DFT results

With r2SCAN, we obtain for Sr2Au4GeSi3 (P-4m2) a Si 3p orbital occupancy per atom of 3.3 and a mean energy of the filled silicon 3p states measured from the Fermi level of -3.32 eV. With r2SCAN, we obtain for monoclinic BaNiGe (C2/m) a Ba 5p orbital occupancy per atom of 6.0, a mean energy of the filled barium 5p states measured from the Fermi level of -14.00 eV, a Ni 3d orbital occupancy per atom of 8.9, a mean energy of the filled nickel 3d states measured from the Fermi level of -1.93 eV, a Ge 4s orbital occupancy per atom of 1.6 and a mean energy of the filled germanium 4s states measured from the Fermi level of -8.58 eV. Calculations on tetragonal Gd₃Al₂ (P4₂/mnm) with r2SCAN yield a Gd 5d orbital occupancy per atom of 2.2, a mean energy of the filled gadolinium 5d states measured from the Fermi level of -1.48 eV, a Gd 4f orbital occupancy per atom of 7.0, a mean energy of the filled gadolinium 4f states measured from the Fermi level of -5.43 eV, an Al 3p orbital occupancy per atom of 2.3 and a mean energy of the filled aluminum 3p states measured from the Fermi level of -1.89 eV. Calculations on Bi2Pd3RhO8 (P-1) with r2SCAN yield a Bi 6s orbital occupancy per atom of 1.8, a mean energy of the filled bismuth 6s states measured from the Fermi level of -9.33 eV, a Bi 6p orbital occupancy per atom of 1.4, a mean energy of the filled bismuth 6p states measured from the Fermi level of -4.42 eV, a Pd 4d orbital occupancy per atom of 8.5 and a mean energy of the filled palladium 4d states measured from the Fermi level of -2.95 eV.